Calculated properties

diamond cubic Si (Fd-3m), B on Si's site next to interstitial Si, net spin 1 μB at charge 0 and 0 μB at charge -1 | DFT-HSE06 (remark: one charge is never the lowest (negative U); from an extrapolated curve; such barriers missed their lab check, and real ones can be far lower) | classical capture barrier from the configuration-coordinate curves (electron capture at charge 0) 0.01 eV | classical capture barrier from the configuration-coordinate curves (hole capture at charge -1) 0.38 eV
amorphous In-Zn oxide (In:Zn = 1:5), Zn atom (bonded to 4 O; 3.85 Å from the defect) at interstitial H (charge +1; as a hydroxyl; nearest metals Zn at 2.4 Å, Zn at 2.4 Å, Zn at 2.5 Å, In at 2.7 Å and Zn at 2.7 Å) | LAK on r2SCAN geometries (remark: such values missed their lab check; a learned potential made the glass) | quadrupole coupling C_Q of ⁶⁷Zn -9.6 MHz
Ru(0001) fully covered with fcc-site H, N atom (in C16H40N4Ta, which has no bond to the surface; bonded to 2 C and Ta; one of 2 alike) of reacted Ta(NtBu)(NEt2)3 (turned into C16H40N4Ta (with H from the slab, with no bond to the surface)), coverage 0.63 per nm² | r2SCAN ΔSCF on r2SCAN+rVV10 geometries (remark: its lab check passed, but had no case like this; other products may be lower; the hole is probably overscreened in this small cell; a charge-transfer final state, so the main line may lie higher) | core-level N 1s binding energy (from the Fermi level, calibrated to one measured line) 398.81 eV
rhenium (P63/mmc, No. 194), Co solute atom at an Re lattice site near the I2 SF on (0001) | PBEsol on r2SCAN geometries (remark: not checked against measurements) | segregation energy (on the site nearest the fault plane, negative if bound) 0.134 eV | segregation energy (on the lowest site near the fault, negative if bound) 0.001 eV
4-atom Sn cluster on the bare RuAl(110) surface, unreacted with the surface | RPBE (remark: the same calculation in r2SCAN+rVV10 missed its lab check) | energy of the heaped or upright form less the flat-lying form 1.14 eV
unsupported (100) nanosheet comprising 6 cationic layers of antipolar Pbca-HfO2, indexed on a 10.0 × 5.2 × 5.0 Å cell, with 3 H2O taken up on each face per 26 Å² cell | LDA on r2SCAN+rVV10 geometries (remark: the same calculation in r2SCAN+rVV10 missed its lab check; the bare film is only metastable) | energy change from the bare film (per H2O taken up, negative if favorable) -1.749 eV
bare Ir(111), ordered monolayer of the phosphonic acid C2H7O3P (R-PO(OH)2 → RPO3H* + ½ H2, R = ethyl), 3.93 molecules per nm², 1 per cell | r2SCAN+rVV10 on rev-vdW-DF2 geometries (remark: not checked against measurements) | work function of the uncoated surface 5.64 eV
amorphous In-Ga-Zn oxide (In:Ga:Zn = 1:3:2), Ga atom (bonded to 4 O; 3.53 Å from the defect) at an O vacancy (charge 0; the missing O was bonded to 2 Ga and 1 Zn; nearest metals Ga at 1.5 Å, Ga at 1.6 Å, Zn at 1.9 Å, Ga at 3.5 Å and Zn at 3.5 Å) | DFT-r2SCAN (remark: not checked against measurements; a learned potential made the glass; with the core hole its sign may differ) | initial-state Ga 1s binding-energy shift (relative to its element's mean in the defect-free film) 0.03 eV | initial-state Ga 1s binding-energy shift (relative to the same atom without the defect) 0.03 eV
CuAu-I ordered InGaAs2 (P-4m2), Be on Ga's site next to a vacancy of As, In and Ga in alternate (001) planes (the real alloy is mostly random), charge 0, Cs symmetry, local vibrational mode: the highest of 3, mainly a stretch of As-Be | PBEsol at r2SCAN's lattice | harmonic wavenumber (64-site cell, one k-point) 536 cm-1
baddeleyite (zirconia), Sc_{Zr}-Y_{Zr} pair, charge -1, spin 1/2, about C1 symmetry, nucleus: Zr with 7 O at 2.06 to 2.29 Å, 4.88 Å from the atom with the most spin | r2SCAN on HSE06 geometries (remark: this charge is never the stable one; the isotropic part lacks core polarization; in a test radical the isotropic part was over 25% off the all-electron value) | axial ⁹¹Zr hyperfine coupling b (A∥ = a + 2b) -0.63 MHz
adsorbate-free CoSi2(111) cut to expose an intact Si-Co-Si sandwich layer, Cl atom (bonded to W, and to Si of the surface; one of 3 alike) of intact adsorbed WCl5, coverage 0.91 per nm² | r2SCAN+rVV10 (remark: may be in another magnetic state; at best metastable, as a reacted form is lower) | bond length Cl-W 2.45 Å | bond length Cl-Si (to the surface) 2.27 Å | height above the adsorbate-free surface's top heavy atom 2.1 Å
F-substituted rutile SnO2(110) (initially bare, 4.7 O/nm² replaced, 2 F per O), 1.29 nm² cell | r2SCAN+rVV10 (remark: sensitive to the slab's thickness) | shift of the vacuum level from the unmodified surface (against the potential deep in the slab) 1.60 eV
Rh(acac)(CO)2 adsorbed on the (211) surface of Rh precovered by O at 7.9 per nm², 1.78 nm² cell, acac: acetylacetonate | RPBE//rev-vdW-DF2 (remark: the same calculation in rev-vdW-DF2 missed its lab check on clean surfaces; the surface itself rearranges) | adsorption energy (negative if bound) 0.32 eV
gadolinium- and fluorine-doped tetragonal HfO2 (space group P42/nmc) with Gd on 12.5% of the cation sites and F on 6.25% of the anion sites, stress-free, one quasi-random Hf28Gd4O60F4 cell | DFT-HSE06 (remark: not checked against measurements; the tetragonal cell is distorted, and is tetragonal only on average; 4f levels left out) | computed band gap (counting any defect levels) 6.2 eV
nitrogen-doped silicon (Fd-3m) with a substitutional dopant concentration of 2.3×10²⁰ cm⁻³ (0.463 at.%), periodic array of neutral dopants, at the undoped r2SCAN lattice, site symmetry 3m, no spin-orbit coupling | DFT-r2SCAN (remark: not checked against measurements; another form is close in energy, and other methods may prefer it) | shift on doping of the lowest level into which the valence band edge splits (majority spin) -0.022 eV | spectral weight of the lowest level into which the valence band edge splits (majority spin) 64 % | shift on doping of the second-lowest level into which the valence band edge splits (majority spin) 0.050 eV | spectral weight of the second-lowest level into which the valence band edge splits (majority spin) 29 %
α-cristobalite SiO2(101) with 4.9 single silanols per nm², C atom (in a molecule with no bond to the surface; bonded to N and 3 C; one of 2 alike) of intact adsorbed W(NtBu)2(NMe2)2, coverage 0.61 per nm² | HSE06 ΔSCF on r2SCAN+rVV10 geometries (remark: its lab check passed, but had no case like this) | core-level C 1s binding energy (from the vacuum level of the adsorbate-free surface, calibrated to one measured line) 291.37 eV
step in which adsorbed CH3NCH and adsorbed O react to give adsorbed CH3NC and adsorbed OH on Ni(111) | rev-vdW-DF2 (remark: not checked against measurements) | reaction energy (each species adsorbed separately) 0.02 eV
ditungsten carbide (P-31m, No. 162), iron diffusion via vacancies, on W's site, paired with a vacancy of W | RPBE on r2SCAN geometries (remark: not checked against measurements) | solute-vacancy binding energy (positive if they attract) 0.23 eV
gas-phase reaction In(CH3)(NH2)2 + NH3 → In(NH2)3 + CH4 | r2SCAN-D4//ωB97X-D3(BJ) (remark: the same calculation in ωB97M-V missed its lab check on activation energies) | activation enthalpy at 298 K (from separated reactants, singlet path) 84.9 kJ/mol
O3 adsorption complex on clean Nb(110), coverage 0.81 per nm², reacted: split into 3 × O (on Nb), 2 O-O bonds opened | r2SCAN+rVV10 | shortest bond from adsorbate O to surface Nb 2.00 Å
a-InGaZnO (In:Ga:Zn = 5:1:6), O atom (bonded to 3 In and 1 Zn; 3.67 Å from the defect) at an O vacancy (charge +2; the missing O was bonded to 3 In and 1 Ga; nearest metals In at 2.4 Å, In at 2.5 Å, Ga at 2.6 Å, In at 2.8 Å and Zn at 3.4 Å) | LAK on r2SCAN geometries (remark: such values missed their lab check; a learned potential made the glass) | quadrupole coupling C_Q of ¹⁷O -2.14 MHz
amorphous Ga-Zn oxide (Ga:Zn = 2:1), O atom (bonded to 3 Ga; 3.97 Å from the defect) at an O vacancy (charge 0; the missing O was bonded to 2 Ga and 1 Zn; nearest metals Ga at 1.4 Å, Zn at 1.7 Å, Ga at 1.8 Å, Zn at 3.3 Å and Ga at 3.5 Å) | DFT-r2SCAN (remark: not checked against measurements; a learned potential made the glass; with the core hole its sign may differ) | initial-state O 1s binding-energy shift (relative to its element's mean in the defect-free film) 0.08 eV | initial-state O 1s binding-energy shift (relative to the same atom without the defect) 0.00 eV
Ru2Al3 (I4/mmm), Ca migration by the vacancy mechanism, on Al's site, paired with a vacancy of Al | PBEsol on r2SCAN geometries (remark: not checked against measurements; an upper bound; activation energies built on it missed their lab check) | migration barrier (within the (001) plane) 1.57 eV | upper bound on the migration barrier (in all three dimensions) 3.83 eV | top of the highest hop in which the guest moves (above the lowest guest-vacancy pair) 0.30 eV
InGaZnO4 (P2/m), N on O's site next to N on O's site, Ga and Zn ordered in rows, charge -1, spin 1/2, on the O site with 2 Ga and 2 Zn at a mean 2.03 Å and the O site with 2 Ga and 2 Zn at a mean 2.03 Å, about C1 symmetry | PBEsol on HSE06 geometries | net spin on all the Ga atoms -0.01 electrons | net spin on all the In atoms 0.00 electrons | net spin on all the N atoms 0.74 electrons | net spin on all the O atoms 0.21 electrons | net spin on all the Zn atoms 0.06 electrons